First-principles data

Task: estimate the r2SCAN result for a (11-20) slab of C2 Nb1 Si1 [R3m] (9.6 Å film).
Answer: density of states at the Fermi energy 0.286 states/eV per atom